First-principles data

a-SiO₂ slab with 4.1 surface OH per nm², tetraisopropoxohafnium adsorbed on a full inhibitor layer of bis(dimethylamino)dimethylsilane (bound by SiMe2(NMe2)2 + H* → SiC4H12N* + C2H7N; 2.1 per nm²), 1.45 nm² supercell
functional: optB88-vdW//r²SCAN+rVV10
remark: not checked against measurements; one patch of a glass that a learned potential made; the slab has a lower form
molecular adsorption energy (negative if bound): -1.30 eV